According to hybrid DFT (HSE06), CuTe₂Ti₆ [P6̄2m, hexagonal] has a volume of 17 Å³ per atom.